rSCAN run on Sc6Ga2O (Fm-3m, No. 225) finished: formation energy = -1.06 eV per atom
HSE run on ordered HgSe0.5Te0.5 (I-42d, No. 122) finished: atomic volume = 32.3 Å³ per atom
optB88-vdW run on KGaS2 (I4/mcm) (remark: doubtful: it includes the strain energy of another functional's geometry) finished: formation energy = -1.18 eV per atom
TM run on Hf2SiP3 (P-4m2, No. 115) finished: average DOS within approximately ±0.2 eV of the Fermi level = 0.258 states/eV per atom
GGA-PBEsol run on La2AlCd (P4/mmm, No. 123) (remark: without LO-TO splitting) finished: top zone-centre optical mode = 205 cm⁻¹
GGA-PBEsol run on Zr3AlC2N2 (P3m1, No. 156), lattice fixed to that of Nb3AlC2N2 finished: average DOS within approximately ±0.2 eV of the Fermi level = 0.455 states/eV per atom
HISS+SOC run on MgSc3Cu2 (P4/mmm, No. 123), lattice fixed to that of MgSc3Ru2 finished: average DOS within approximately ±0.2 eV of the Fermi level = 0.454 states/eV per atom
GGA-PBEsol run on Ca3PBrI2 (Pm, No. 6) (remark: doubtful: it relaxed to a cell whose proportions differ from the given one's by over 8%) finished: hole effective mass (harmonic mean over directions) = 1.199 m₀
LDA run on AuCuGa2Te2Se2 (C2, No. 5) finished: atomic volume = 25.4 Å³ per atom
LDA run on WS3 (P4/ncc, No. 130) (remark: doubtful: it includes the strain energy of another functional's geometry) finished: formation energy = -0.42 eV per atom
r2SCAN+D3(BJ) run on MgZn4SeTe4 (Imm2, No. 44) (remark: doubtful: it includes the strain energy of another functional's geometry) finished: formation energy = -0.69 eV per atom
r²SCAN run on Ba2AuAs (Fm-3m, No. 225) finished: lowest optical phonon frequency at Γ (imaginary shown as negative) = 56.88 cm⁻¹
HISS run on TaCoRh2 (P4/mmm) finished: atomic volume = 13.3 Å³ per atom
r²SCAN run on PdAuAgCu (P4mm, No. 99) finished: average DOS within approximately ±0.2 eV of the Fermi level = 0.285 states/eV per atom, ⟨vF⟩ = 8.842 10⁵ m/s, direction-averaged Drude plasma frequency = 6.774 eV, in-plane Drude plasma frequency = 6.669 eV, ωp ∥ c = 6.978 eV, ρ0λ averaged over transport directions = 11.21 10⁻¹⁶ Ω m²
HSE run on LaMoGeN (P4/nmm, No. 129) finished: atomic volume = 17.5 Å³ per atom
PET-MAD-S 1.6 (machine-learned potential) run on ZnPdAu6 (I4/mmm, No. 139), lattice fixed to that of CdPdAu6 finished: lowest optical phonon frequency at Γ (imaginary shown as negative) = 43.51 cm⁻¹
PET-MAD-S 1.6 (machine-learned potential) run on BaN6 (Fddd) (remark: without LO-TO splitting) finished: top zone-centre optical mode = 2174 cm⁻¹
r2SCAN+SOC run on WSi (P4/nmm), +2% uniaxial strain along [100], other dimensions held finished: average DOS within approximately ±0.2 eV of the Fermi level = 0.226 states/eV per atom, ⟨vF⟩ = 4.404 10⁵ m/s, E(ε) − E(0) = 6.619 meV atom⁻¹, applied uniaxial stress (σ > 0 for tension) = 7.480 GPa
r²SCAN run on V2CSb (P63/mmc, No. 194) (remark: without LO-TO splitting) finished: top zone-centre optical mode = 644 cm⁻¹
r²SCAN run on TlInBr2Cl (P1, No. 1) finished: average electron effective mass = 0.41 m₀
r2SCAN+rVV10 run on Sc2MoZn5 (I4mm, No. 107) finished: average DOS within approximately ±0.2 eV of the Fermi level = 0.668 states/eV per atom
r2SCAN+rVV10 run on CoNiB2 (Pmn21, No. 31) finished: average DOS within approximately ±0.2 eV of the Fermi level = 0.410 states/eV per atom
GGA-PBEsol run on PdFeOTe (P4/nmm, No. 129) finished: c13 = 29.97 GPa, c33 = 157.9 GPa, c44 = 10.55 GPa, maximum site-projected spin moment = 2.724 μ_B, Poisson's ratio (Hill) = 0.361
GGA-PBEsol run on NbVO5 (Ama2), +3.6% biaxial strain in the (001) plane finished: theoretical energy band gap = 1.98 eV